When orthorhombic NbRuMo4 [Cmmm] is calculated with DFT-PBEsol, the lowest optical phonon frequency at Γ (imaginary shown as negative) is 127.6 cm-1, the electron-phonon coupling parameter is 0.813 and the electronic mean free path ℓ at room temperature is 3.780 nm.

When orthorhombic Si6C3Sn2Ge [Fmm2] is calculated with DFT-HSE06, the directionally averaged hole effective mass (harmonic mean) is 0.309 m0 and the enthalpy of mixing ΔH_mix from the Fmm2 end members Si2CSn and Si2CGe is 0.995 meV atom⁻¹.

When Rb2AlH5 [P4/mmm] is calculated with DFT (LDA), the compression modulus is 24 GPa.

We ran HSEsol on orthorhombic LaPdGa2Si [Imm2] and found that its cell volume per atom is 18.4 Å³/atom.

When CrTiAs2 [P-3m1] is calculated with r2SCAN+rVV10, the net magnetic moment μ is 0.00 μB per atom.

We ran B3PW91 on tetragonal K2MgGeTe4 [I-42m] (on the lattice of K2MgSnTe4) and found that its calculated electronic band gap is 1.95 eV.

When InAl3P2As2 [Cm] is calculated with HSEsol, the calculated electronic band gap is 2.06 eV.

When InAlB2P4 [Pmm2] is calculated with DFT-PBEsol, the E_f is -0.10 eV per atom.

When PbSe2 [Pnnm] is calculated with AM05, the calculated electronic band gap is 0.33 eV.

When orthorhombic TaW5 [Cmmm] (at 6 GPa) is calculated with DFT-r2SCAN, the maximum first-shell bond length around tungsten is 2.753 angstrom and the volume change is -1.912 %.

When orthorhombic Mo2PtNi [Pmm2] (on the lattice of Mo2PtAg) is calculated with DFT-HSE06, the density of electronic states g(E) within roughly 0.2 eV on either side of the Fermi level is 0.572 states/eV per atom and the Fermi velocity averaged over the Fermi surface is 4.434 10⁵ m/s.

We ran HSE06+D3(BJ) on MgAcSiBr [R-3m] and found that its cell volume per atom is 29.1 Å³/atom.

We ran r2SCAN-L on L12 Ni3Ge (-0.8% uniaxial strain along [111]) and found that its calculated electronic band gap is 0.00 eV.

When rhombohedral Sc2YGaN4 [R3m] (on the lattice of Sc2InGaN4) is calculated with DFT-r2SCAN, the static dielectric constant is 41.3.

We ran DFT-PBEsol on tetragonal BeZn3Te4 [P-4m2] and found that its E_f is -0.37 eV per atom.

When monoclinic Ba2AgAuO4 [C2/m] is calculated with MACE-MPA-0 (machine-learned potential), the E_f is -1.57 eV per atom.

When Ti4Si3Ge [C2/m] is calculated with DFT-HSE06, the density of electronic states g(E) within roughly 0.2 eV on either side of the Fermi level is 0.381 states/eV per atom.

We ran r2SCAN+D3(BJ)-ATM on monoclinic La6N2O2Se3S [Cm] and found that its effective mass of electrons is 0.95 m0.

When monoclinic Ga2Al3BN2As4 [Cm] is calculated with DFT-r2SCAN, the cell volume per atom is 17.4 Å³/atom.

When CoNiCuSn2 [P3m1] is calculated with LAK, the E_f is 0.16 eV per atom.

We ran DFT-PBEsol on tetragonal Zr2InZn [P4/mmm] and found that its single-crystal elastic constant C13 is 88.02 GPa, its single-crystal elastic constant C33 is 148.9 GPa, its single-crystal elastic constant C44 is 77.14 GPa, its free-carrier plasma energy averaged over all directions is 3.933 eV, its intraband plasma energy for polarisation parallel to the basal plane is 4.434 eV and its intraband plasma frequency ωp (E ∥ c) is 2.662 eV.

We ran DFT-PBEsol on HgBe3S2Se2 [Pmm2] and found that its lowest optical phonon frequency at Γ (imaginary shown as negative) is 32.70 cm-1, its average high-frequency dielectric constant is 7.028 and its orientationally averaged refractive index in the long-wavelength limit is 2.651.

We ran LC-ωPBE on Al2Sc3N5 [C2/m] and found that its lowest optical phonon frequency at Γ (imaginary shown as negative) is 174.0 cm-1.

We ran DFT (LDA) on tetragonal Mo6IrPt [P4/mmm] and found that its calculated electronic band gap is 0.00 eV.